Crystal; Symmetry; System; measured; Method; Remark; Result
Cr1 S2 Ti1(10-10) surface; P-3m1, No. 164; 11.7 Å film; -; DFT-PBE; -; "density of electronic states g(E) within roughly 0.2 eV on either side of the Fermi level 0.632 states/eV per atom; degree of spin polarisation around E_F -8.93 %; max. atomic spin moment m_s 3.082 Bohr magnetons"
CdI2-type ferrous bromide; -; -; ordered moment = 4.4 μB (CdI2 type, for Fe, extrapolated to 0 K); DFT (LDA); -; "density of electronic states g(E) within roughly 0.2 eV on either side of the Fermi level 1.182 states/eV per atom; average v_F 0.939 10⁵ m/s; degree of spin polarisation around E_F -100 %; max. atomic spin moment m_s 3.438 Bohr magnetons"
Al2 Cu1 Ru1(110) surface; P4/mmm, No. 123; 4.3 Å film; -; DFT-PBEsol; -; density of electronic states g(E) within roughly 0.2 eV on either side of the Fermi level 0.639 states/eV per atom
platinum silicide; -; (010)-cut slab, about 7 Å thick, with Pd for the outermost Pt; -; DFT-PBEsol; -; density of electronic states g(E) within roughly 0.2 eV on either side of the Fermi level 0.388 states/eV per atom
Ag1 Au1(101) surface; P4/mmm, No. 123; 7.0 Å film; -; DFT-r2SCAN; -; density of electronic states g(E) within roughly 0.2 eV on either side of the Fermi level 0.252 states/eV per atom
HfTiN2; P-3m1; (10-10) surface, 10.5 Å film; -; DFT (LDA); -; density of electronic states g(E) within roughly 0.2 eV on either side of the Fermi level 0.432 states/eV per atom
Janus PtSSe; P3m1, No. 156; -; -; optB88-vdW; doubtful; density of electronic states g(E) within roughly 0.2 eV on either side of the Fermi level 0.140 states/eV per atom
NaCl-type cerium monotelluride(001) surface; -; 12.5 Å film; -; DFT-PBEsol; -; "density of electronic states g(E) within roughly 0.2 eV on either side of the Fermi level 3.833 states/eV per atom; degree of spin polarisation around E_F 77.29 %; max. atomic spin moment m_s 1.003 Bohr magnetons"
FeB-type hafnium monosilicide(100) surface; -; 3.4 Å film; -; DFT-PBEsol; -; density of electronic states g(E) within roughly 0.2 eV on either side of the Fermi level 0.879 states/eV per atom
MnCoAlSi; F-43m; -; -; DFT-r2SCAN; doubtful; density of electronic states g(E) within roughly 0.2 eV on either side of the Fermi level 0.614 states/eV per atom
Se4 Sn1 V1; P2/m, No. 10; nanosheet, 2 layers; -; PBE+D3(BJ); -; "density of electronic states g(E) within roughly 0.2 eV on either side of the Fermi level 0.477 states/eV per atom; degree of spin polarisation around E_F 57.42 %"
Al1 Mg1; P2/m, No. 10; -; -; DFT-PBE; -; density of electronic states g(E) within roughly 0.2 eV on either side of the Fermi level 0.447 states/eV per atom
Hf1 Ni1 Si2 V1; I-4m2, No. 119; -; -; DFT-PBE; -; density of electronic states g(E) within roughly 0.2 eV on either side of the Fermi level 0.922 states/eV per atom
osbornite (titanium mononitride); -; (001)-oriented surface, 14.6 Å film; -; DFT-PBE; -; density of electronic states g(E) within roughly 0.2 eV on either side of the Fermi level 0.446 states/eV per atom
hcp scandium(10-10) surface; P6_3/mmc, No. 194; 17.2 Å film; -; DFT-PBE; -; density of electronic states g(E) within roughly 0.2 eV on either side of the Fermi level 2.014 states/eV per atom
ordered MoSe0.5Te1.5; Pm, No. 6; nanosheet, 2 layers; -; DFT-PBEsol; -; density of electronic states g(E) within roughly 0.2 eV on either side of the Fermi level 0.337 states/eV per atom
Br1 Mn1 P1(100) surface; Pca2_1, No. 29; 8.8 Å film; -; DFT-PBE; "not the ground state; doubtful"; "density of electronic states g(E) within roughly 0.2 eV on either side of the Fermi level 0.253 states/eV per atom; degree of spin polarisation around E_F -67.18 %"
In3 Lu1(111) surface; Pm-3m, No. 221; 5.2 Å film; -; DFT-PBE; doubtful; density of electronic states g(E) within roughly 0.2 eV on either side of the Fermi level 0.795 states/eV per atom
C2 Hf3 N1(010) surface; Immm, No. 71; 9.1 Å film; -; DFT-PBEsol; -; density of electronic states g(E) within roughly 0.2 eV on either side of the Fermi level 0.155 states/eV per atom
Ag3 Sb1(100) surface; Pmmn, No. 59; 9.6 Å film; -; PBE+D3(BJ); -; density of electronic states g(E) within roughly 0.2 eV on either side of the Fermi level 0.223 states/eV per atom
Rh; Fm-3m; (111) surface, 8.9 Å film; -; DFT-r2SCAN; -; density of electronic states g(E) within roughly 0.2 eV on either side of the Fermi level 1.501 states/eV per atom
C1 O1 W2(11-20) surface; P3m1, No. 156; 4.4 Å film; -; DFT-r2SCAN; doubtful; density of electronic states g(E) within roughly 0.2 eV on either side of the Fermi level 0.289 states/eV per atom
NbSe2; P63/mmc; sheet, 1 layer; -; SCAN; -; density of electronic states g(E) within roughly 0.2 eV on either side of the Fermi level 0.857 states/eV per atom
Nb2 Pt1 Ru1(110) surface; P4/mmm, No. 123; 4.0 Å film; -; DFT-PBEsol; doubtful; density of electronic states g(E) within roughly 0.2 eV on either side of the Fermi level 1.088 states/eV per atom